{"compound": "monoclinic hafnium dioxide", "space_group": "P21/c, #14", "system": "scandium–nitrogen complex (Sc_{Hf}–N_{O}), charge +1, spin 1/2, on the O site with 3 Hf at a mean 2.08 Å, about C1 symmetry, nucleus: Hf with 7 O at 2.03 to 2.25 Å, 3.09 Å from the atom with the most spin", "method": "PBEsol on HSE06 geometries", "atomic spin population (Voronoi partitioning) [electrons]": 0.013}
{"compound": "diamond cubic Si", "space_group": "Fd-3m", "system": "Au on Si's site next to interstitial Cr, charge +1, spin 1, about C3v symmetry, nucleus: Si with 3 Si at 2.35 to 2.40 Å, 1 Au at 2.49 Å and 1 Cr at 2.72 Å, 2.72 Å from the atom with the most spin, mean of 3 alike", "method": "DD-PBE0 on HSE06 geometries", "remark": "may be spin-contaminated", "atomic spin population (Voronoi partitioning) [electrons]": -0.143}
{"compound": "hexagonal La2O3", "space_group": "P-3m1", "system": "Zr on La's site next to a vacancy of O, charge +2, spin 1/2, on the O site with 4 La at a mean 2.39 Å, about C3v symmetry, nucleus: La with 7 O at 2.35 to 2.93 Å, 3.82 Å from the atom with the most spin, mean of 6 alike", "method": "PBEsol on HSE06 geometries", "atomic spin population (Voronoi partitioning) [electrons]": 0.003}
{"compound": "gallium(III) arsenide", "system": "platinum substitutional on gallium, charge -2, spin 1/2, about Cs symmetry, nucleus: Ga with 4 As at 2.43 to 2.47 Å, 3.84 Å from the atom with the most spin, mean of 2 alike", "method": "r²SCAN on HSE06 geometries", "atomic spin population (Voronoi partitioning) [electrons]": 0.026}
{"compound": "baddeleyite (zirconium oxide)", "system": "vacancy–chlorine complex (Va_{O}–Cl_{O}), charge +2, spin 1/2, on the O site with 3 Zr at a mean 2.09 Å and the O site with 3 Zr at a mean 2.09 Å, about C1 symmetry, nucleus: Zr with 6 O at 2.03 to 2.29 Å and 1 Cl at 2.55 Å, 6.07 Å from the atom with the most spin", "method": "r²SCAN on HSE06 geometries", "atomic spin population (Voronoi partitioning) [electrons]": 0.016}
{"compound": "4H-SiC", "space_group": "P63mc", "system": "Ga on Si's site next to Ga on Si's site, 4H polytype, charge -1, spin 1/2, on the hexagonal site of Si and the hexagonal site of Si, about Cs symmetry, nucleus: C with 4 Si at 1.87 to 1.89 Å, 2.99 Å from the atom with the most spin, mean of 2 alike", "method": "r²SCAN on HSE06 geometries", "atomic spin population (Voronoi partitioning) [electrons]": 0.027}
{"compound": "gallium(III) nitride", "system": "silicon–manganese complex (Si_{Ga}–Mn_{Ga}), charge 0, spin 5/2, about Cs symmetry, nucleus: Si with 4 N at 1.74 to 1.79 Å, part of the defect, 3.18 Å from the atom with the most spin", "method": "r²SCAN on HSE06 geometries", "atomic spin population (Voronoi partitioning) [electrons]": 0.009}
{"compound": "zincblende GeSi", "space_group": "F-43m, #216", "system": "chromium interstitial defect, an ordered alloy, charge +1, spin 5/2, about Td symmetry, nucleus: Ge with 4 Si at 2.40 to 2.46 Å and 1 Cr at 2.82 Å, 2.82 Å from the atom with the most spin, mean of 6 alike", "method": "DD-PBE0 on HSE06 geometries", "atomic spin population (Voronoi partitioning) [electrons]": 0.055}
{"compound": "hafnium zirconate", "space_group": "Pc, #7", "system": "tantalum–nitrogen complex (Ta_{Hf}–N_{O}), polar orthorhombic phase, Hf and Zr in alternate (001) planes, charge +1, spin 1/2, on the O site with 2 Hf and 1 Zr at a mean 2.11 Å, about C1 symmetry, nucleus: Hf with 6 O at 2.03 to 2.24 Å and 1 N at 2.25 Å, 2.25 Å from the atom with the most spin", "method": "HSE", "remark": "this charge is never the stable one", "atomic spin population (Voronoi partitioning) [electrons]": -0.006, "d-projected spin magnetization within the atom's PAW sphere [electrons]": -0.008}
{"compound": "alpha-quartz silicon dioxide", "system": "zirconium–gallium complex (Zr_{Si}–Ga_{Si}), charge 0, spin 1/2, about C1 symmetry, nucleus: Si with 4 O at 1.60 to 1.62 Å, 4.18 Å from the atom with the most spin", "method": "HSE", "remark": "HSE06, which gave the structure, may spread the hole too far", "atomic spin population (Voronoi partitioning) [electrons]": 0.000}
{"compound": "indium(III) phosphide", "system": "cadmium–cadmium complex (Cd_{In}–Cd_{In}), charge -1, spin 1/2, about C2v symmetry, nucleus: P with 4 In at 2.56 to 2.57 Å, 8.34 Å from the atom with the most spin, mean of 2 alike", "method": "PBEsol on HSE06 geometries", "remark": "probably depends on the cell's size", "atomic spin population (Voronoi partitioning) [electrons]": 0.025}
{"compound": "diamond (carbon)", "system": "substitutional silver, charge 0, spin 3/2, about Td symmetry, nucleus: C with 4 C at 1.54 to 1.56 Å, 2.96 Å from the atom with the most spin, mean of 12 alike", "method": "r²SCAN on HSE06 geometries", "atomic spin population (Voronoi partitioning) [electrons]": 0.017}
{"compound": "diamond-cubic Ge", "space_group": "Fd-3m", "system": "Au on Ge's site, at the measured lattice, charge 0, spin 1/2, about Cs symmetry, nucleus: Ge with 4 Ge at 2.45 Å, 4.0 Å from the atom with the most spin, mean of 2 alike", "method": "HSE", "remark": "sensitive to the k-mesh", "atomic spin population (Voronoi partitioning) [electrons]": 0.034, "Ns↑ − Ns↓ in the atom's PAW sphere [electrons]": 0.002, "local p-channel spin population (PAW-sphere projection) [electrons]": 0.019, "d-projected spin magnetization within the atom's PAW sphere [electrons]": 0.001}
{"compound": "aluminium nitride", "system": "oxygen–hafnium complex (O_{N}–Hf_{Al}), charge -1, spin 1/2, about Cs symmetry, nucleus: Al with 4 N at 1.86 to 1.90 Å, 3.32 Å from the atom with the most spin, mean of 2 alike", "method": "r²SCAN on HSE06 geometries", "atomic spin population (Voronoi partitioning) [electrons]": 0.007}
{"compound": "rutile SnO2", "space_group": "P42/mnm", "system": "Ta on Sn's site next to a vacancy of Sn, charge -2, spin 1/2, about C1 symmetry, nucleus: Sn with 6 O at 1.97 to 2.10 Å, 5.07 Å from the atom with the most spin", "method": "PBEsol on HSE06 geometries", "atomic spin population (Voronoi partitioning) [electrons]": 0.000}